PET-OMat-S (machine-learned potential) predicts that a neutral Co vacancy (site 2 of 3) in Fe11Co5 (P4/mmm) (32-atom cell, Fe-rich) has a formation energy E_f of 1.81 eV.
vdW-DF2 predicts that the (11-20) surface of Ti2AgCu3 (P3m1) (5.4 Å film) has an average DOS within approximately ±0.2 eV of the Fermi level of 0.962 states/eV per atom.
DFT (r2SCAN) predicts that a (0 1 0)-oriented surface of In4HgTe3 (No. 13) (film thickness 8.7 Å) has a mean distance to the closest neighbouring atom of 2.977 angstrom, a film thickness t from the outermost nuclear positions of 7.303 angstrom and a shortest interatomic distance of 2.949 angstrom.
optB86b-vdW gives a (0 1 0)-oriented surface of Cd2HgTe3 (No. 44) (film thickness 13.8 Å) an ionisation energy of 5.16 eV.
WC gives Cu2AgInTiSe4 (No. 111) (remark: doubtful) a directionally averaged hole effective mass (harmonic mean) of 0.959 m_e.
HISS predicts that a Sn(Ta) center in monoclinic LaTaO4 (with 25% tin) has a calculated largest gap near EF of 3.207 eV, a calculated gap between the highest occupied and lowest unoccupied levels of 2.941 eV, a net spin magnetization integrated over the cell of 1 μ_B and a largest local magnetic moment (spin contribution) of 0.841 μ_B.
HISS predicts that a (1 1 0)-oriented surface of MgY5Sc4 (No. 123) (film thickness 9.7 Å) has an average DOS within approximately ±0.2 eV of the Fermi level of 1.437 states/eV per atom.
r2SCAN+SOC gives a neutral Pt vacancy in SrPtZn (P4/nmm) (24-atom cell, from the pure elements) a formation energy E_f of 2.29 eV.
DFT (r2SCAN) predicts that a (1 0 0)-oriented surface of CdHg2Zn2Se5 (No. 119) (film thickness 4.2 Å) has a surface energy σ of 0.25 J/m2.
rev-vdW-DF2 predicts that Bi4SeS2Te3 (No. 6) has an energy relative to the composition-weighted average of Bi4Se3Te3 and Bi4S3Te3 in their R3m forms of 0.713 meV/atom.
DFT (r2SCAN) predicts that a neutral V(Sn) center (site 2 of 2) in Pd9GaSn2 (No. 107) (cell size N_atoms = 24) has an average DOS within approximately ±0.4 eV of the Fermi level of 0.661 states/eV per atom.
PBEsol+U predicts that K2LiAg3V2O8 (No. 81) has an average electron effective mass of 0.88 m_e.